First-principles data

When Na on Mo's site in Mo3Si (space group Pm-3n) is calculated with DFT-r2SCAN, the net Bader charge of sodium is 0.73 e, the Na site moment, m(Na) is 0 μB, the trace of the relaxation volume tensor is 2.4 Å^3, the shortest Na-Mo interatomic distance is 2.46 Å and the shortest Na-Si interatomic distance is 2.73 Å. When an extra Na atom in amorphous W39Si23N38 (relaxed from the largest voids, mean over sites) is calculated with DFT-r2SCAN (remark: a learned potential made the glass), the electrons lost by Na at the lowest-barrier hop's transition state (Bader analysis) is 0.81 e, the Bader atomic volume of Na at the saddle point of the lowest-barrier jump is 7.0 Å^3, the Na magnetic moment at the saddle point of the easiest hop is 0 μB and the d_min(Na–X), X = any atom, at the lowest-energy-barrier saddle point is 2.16 Å.